DFT results

| crystal | space group | case | theory | remark | result |
|---|---|---|---|---|---|
| (-111)-oriented monoclinic HfO2 after surface hydroxylation (2.3 × 10¹⁴ terminal and 2.3 × 10¹⁴ bridging OH groups/cm²) | - | surface Hf atom (bonded to 6 O, and to O of the adsorbate; 1.6 Å below the adsorbate-free surface's top heavy atom; one of 2 alike) beside the adsorbed product of the step O-H* + Hf(OMe)4 → O-Hf(OMe)3* + MeOH, θ = 0.76 nm⁻² | r2SCAN ΔSCF on r2SCAN+rVV10 geometries | its lab check passed, but had no case like this; its calibration, in a metal, may not carry over; the product may have lower forms; less sure for a transition metal in a compound | Hf 4f7/2 binding energy (referenced to the vacuum level of the adsorbate-free surface, calibrated to one measured line) 21.49 eV |
| elementary step TiF4* + AlI2* → AlFI2* + TiF3* on Al-terminated Al3Ti(110) | - | - | r2SCAN+rVV10//rev-vdW-DF2 | this method puts whole depositions too far uphill; may include the slab's own magnetism | energy change of the surface reaction, each species adsorbed on its own 0.40 eV |
| RhScGe | P-62m, #189 | at the r2SCAN equilibrium geometry | HSE06 + Boltzmann transport with a constant mean free path | the same calculation in r2SCAN missed its lab check; the mean Hall coefficient's sign depends on the scattering that is assumed; so anisotropic that a polycrystal's value can lie far from the mean | effective carrier density derived from the magnitude of the averaged Hall coefficient at 295 K 0.452 ×10²² cm⁻³; 295 K Hall mobility per nm of MFP 7.29 cm²/(V s) |
| the aqueous cleavage of the Si-Br bond of SiH2(SiH3)-Br (a cluster model of silicon after a halogen's etch) by water | - | 3 further explicit waters, in pure water, associative path | DLPNO-CCSD(T)/CBS//B3LYP-D4 plus ωB97M-V/SMD solvation | this method missed its lab check; no saddle was found, so a constrained structure stands in for it | Gibbs free energy change at 25 °C from the separated reactants to transition state 1 (Si-O bond-forming step) 26.9 kJ/mol |
| bare (0001) face of ruthenium | - | reaction Ta(NMe2)5 → Ta(NMe2)4* + NMe2* (Ta(NMe2)5 = pentakis(dimethylamido)tantalum) at a full inhibitor layer of acetylacetone (enol) (bound by Hacac → C5H7O2* + ½ H2; 2.5 per nm²), 1.57 nm² supercell | rev-vdW-DF2//r2SCAN+rVV10 | not checked against measurements; from a constrained structure, not a true saddle; the inhibitors move aside, over an unknown barrier | ΔETS (vs. separated reactants) 1.94 eV; activation energy from the adsorbed state 2.85 eV; shift of the transition-state energy by the inhibitor, inhibited less uninhibited surface, each at its best site 3.54 eV |
| gas-phase reaction Mo((CH3)3CN)2Cl2 → Mo((CH3)3CN)(NH)Cl2 + CH3C(CH2)CH3 | - | - | r2SCAN+rVV10//PBE0-D3(BJ) | the same calculation in ωB97M-V missed its lab check on main-group barriers | Eyring activation enthalpy at 298 K (single step) 221.4 kJ/mol |
| an adlayer of atomic C on Al/Rh-terminated RhAl(110) | - | 1.01 nm² cell | rev-vdW-DF2 | not checked against measurements; the surface itself rearranges; at best metastable in rev-vdW-DF2 | average formation energy per adsorbate at a coverage of 7.9 nm⁻², relative to gas-phase CH4 and H2 3.30 eV; average formation energy per adsorbate at a coverage of 10.9 nm⁻², relative to gas-phase CH4 and H2 3.46 eV; average formation energy per adsorbate at a coverage of 11.9 nm⁻², relative to gas-phase CH4 and H2 3.56 eV |
| m-zirconium(IV) oxide | - | nearest-neighbor N_O–N_O pair, charge +4, at a 3-fold site of O, C1 symmetry, atom: the other of the defect's two N, with 1 N and 2 Zr as neighbours | r²SCAN | - | single-atom spring constant k_max along the stiffest direction with all other atoms clamped 132.4 eV/Å²; second-largest eigenvalue of the single-atom Hessian (all other atoms frozen) 7.11 eV/Å²; self-force constant along the softest principal axis with the rest of the lattice frozen 4.89 eV/Å² |
| the reaction Cu(acac)* + O* → Cu* + CH3C(O)2CHC(CH3)O* on Cu(111) | - | acac: acetylacetonate | r2SCAN+rVV10//rev-vdW-DF2 | this method puts whole depositions too far uphill | energy change of the surface reaction, each species adsorbed on its own 0.79 eV |
| gaseous AlEt3 | - | name: triethylaluminium | ωB97M-V//ωB97X-D3(BJ) | - | vertical IE 9.01 eV; AIE 8.20 eV |
| formerly bare AlN(10-10) after exchanging 3.2 N per nm² for Br at 3 Br per N | - | 0.93 nm² surface cell | RPBE//r2SCAN+rVV10 | a rebuilt layer, which a real surface needn't reach | surface-modification-induced change in vacuum level relative to the electrostatic potential at the slab center 1.07 eV |
| β-trisilicon tetranitride | - | point defect Fe_i, charge 0, spin 1, about S6 symmetry, nucleus: Fe with 6 N at 2.47 to 2.48 Å and 6 Si at 2.77 Å, part of the defect and with the most spin | PBEsol on HSE06 geometries | transition-metal guests' couplings missed their lab check; the orbital term is left out, and may be large | isotropic ⁵⁷Fe hyperfine coupling constant A_iso -49.2 MHz; ⁵⁷Fe dipolar hyperfine parameter A_dip (A∥ = A_iso + 2A_dip) -3.13 MHz |